compound, symmetry, case, theory, remark, result
GeNbSe4, "P2_1, monoclinic", -, r2SCAN+rVV10, -, conduction-band effective mass along a 0.37 m_e; me*[010] 0.43 m_e; effective electron mass along c* 3.2 m_e
Cs2LiAl3F12, "R-3m, rhombohedral", "O substituting for F, site 18h at 0.13 0.87 0.18, in the growth that favours it most", r2SCAN with HSE06 band edges, -, formation energy at the VBM for charge state 0 1.74 eV
Nb2CoRh, P4/mmm, -, r2SCAN + spin-orbit coupling, -, magnetic anisotropy constant K -0.18 MJ/m³; magnetocrystalline anisotropy energy -0.067 meV per magnetic atom
amorphous Al42.86N14.29O42.86 (at.%), -, "Ag at an interstitial site, mean over sites", r2SCAN, the same calculation in HSE06 failed its lab check in oxides; a learned potential made the glass, transition level ε(2+/+) measured from the VBM -0.03 eV; transition level ε(+/0) measured from the VBM 3.05 eV; transition level ε(0/-) measured from the VBM 2.79 eV; transition level ε(+/-) measured from the VBM 2.92 eV
Bi2Te2Se on GaS, -, -, HSE06 with a spin-orbit shift, -, calculated band gap Eg of the bottom layer 3.297 eV; calculated band gap Eg of the top layer 0.506 eV
Ti3Mn3Ge2Si, "P-62m, hexagonal", -, r2SCAN + spin-orbit coupling, -, orbital contribution to the Ti magnetic moment with spins oriented along the c axis -0.013 μ_B; orbital contribution to the Mn magnetic moment with spins oriented along the c axis 0.010 μ_B; orbital contribution to the Si magnetic moment with spins oriented along the c axis 0.000 μ_B; orbital moment per Ti atom (M ∥ a) -0.013 μ_B; orbital moment per Mn atom (M ∥ a) 0.010 μ_B; orbital moment per Si atom (M ∥ a) -0.003 μ_B
Rb3Na2AuP2, "P6_3/mmc, hexagonal", Mössbauer hyperfine parameters of 197Au, r2SCAN+rVV10, -, Mössbauer quadrupole splitting of gold -7.19 mm/s; electric field gradient Vzz at Au -67.8 ×10²¹ V/m²; (Vxx − Vyy)/Vzz at the Au site 0.00
YRuIr2B, "P4/mmm, tetragonal", -, r2SCAN, -, electric field gradient Vzz at Ru -4.48 ×10²¹ V/m²; magnitude of e²qQ/h at the Ru site 49.8 MHz; highest-frequency Ru NQR line 14.9 MHz
bixbyite indium oxide, -, "Cl substituting for O, in the growth that favours it most", r2SCAN with HSE06 band edges, further charges may be stable, defect formation energy with EF halfway between the VBM and CBM 0.18 eV
monoclinic Ba2BiSbO6, -, W substituting for Sb, r2SCAN with HSE06 band edges, further charges may be stable, luminescence band width at 300 K for capture of a hole by the defect with charge 0 0.64 eV
Rb2KCrH6, "Fm-3m, cubic", -, r2SCAN + spin-orbit coupling, -, Cr orbital magnetic moment (spin quantization axis along [1 1 −1]) -0.016 μ_B; Cr orbital magnetic moment (spin quantization axis along [1 −1 0]) -0.016 μ_B
Mg2VN3, "Cmc2_1, orthorhombic", "Ni substituting for Mg, in the growth that favours it most", r2SCAN with HSE06 band edges, further charges may be stable, formation energy at the VBM for charge state +2 0.67 eV